Calculated properties

1. In3GaTe4, sheet: DFT-PBE ionization potential 5.41 eV
2. Ti3Hf2C2N3 (#160): DFT-PBE lattice constant a 3.134 Å, lattice constant c 38.03 Å, density 8.728 g/cm³, mean distance to the nearest neighbour 2.189 Å, shortest distance from Ti to its first shell of neighbours 2.150 Å, longest distance from Ti to its first shell of neighbours 2.204 Å
3. LiAuCl2 (#123): DFT (LDA) calculated band gap 0.22 eV
4. LuYIn2O6 (#156), under an applied pressure of 9 GPa: DFT-r2SCAN volume 12.1 Å³ per atom
5. Pd2GeSi (P21/m): optB86b-vdW density of states within about 0.2 eV of the Fermi level 0.271 states/eV per atom
6. ordered HfSi1.5Ge2.5 (#119): DFT-PBEsol formation energy 0.33 eV per atom
7. Ga4Al3As7 (Cm), +1.2% biaxial strain in the (100) plane: MACE-MPA-0 (machine-learned potential) volume 23.9 Å³ per atom
8. NaLiTi2O4 (#12), under biaxial strain of +2% in the (001) plane: DFT-PBEsol lattice constant a 10.82 Å, lattice constant b 2.979 Å, lattice constant c 5.033 Å, density 3.934 g/cm³, mean distance to the nearest neighbour 2.086 Å, shortest distance from O to its first shell of neighbours 2.027 Å
9. ordered Ga0.8Al0.2As (#8), +2% uniaxial strain parallel to [010]: DFT-PBE mean electron effective mass 0.02 electron masses
10. In5Bi3 (#140): SevenNet-0 (machine-learned potential) volume 29.9 Å³ per atom
11. Pb2SSe, sheet, +2% uniaxial strain in its plane, at right angles to a shortest lattice vector, other dimensions held: DFT-PBE mean distance to the nearest neighbour 2.757 Å, height between the outermost atoms 2.803 Å, shortest distance from S to its first shell of neighbours 2.697 Å, longest distance from S to its first shell of neighbours 3.350 Å
12. Pt3Zn3Sn2 (#6), [010]–[100] shear strain: +2.4%: BLYP (remark: doubtful: it relaxed to a cell whose proportions differ from the given one's by over 8%) density of states within about 0.2 eV of the Fermi level 0.332 states/eV per atom, energy relative to the unstrained cell 1.465 meV/atom, shear stress 0.964 GPa
13. CoNiO4, 2D sheet, -1% uniaxial strain along the shortest lattice vector: WC density of states within about 0.2 eV of the Fermi level 0.447 states/eV per atom, spin polarisation near the Fermi level -92.97 %, largest spin moment on one atom 0.753 μB, energy relative to the unstrained cell 0.924 meV/atom, uniaxial stress, positive in tension -1.286 N/m
14. ordered ZnS0.5Se0.5 (#156), (0001)-plane biaxial strain: +4.5%, cell clamped out of plane: PET-OMat-S (machine-learned potential) energy relative to the unstrained cell 36.82 meV/atom, mean in-plane stress, positive in tension 5.384 GPa
15. ordered Sn0.25Si0.75 (#156), under an applied pressure of 1.5 GPa: DFT-r2SCAN change in volume -1.920 %
16. SrFCl (P4/nmm), on the lattice of BaFCl: SCAN calculated band gap 5.92 eV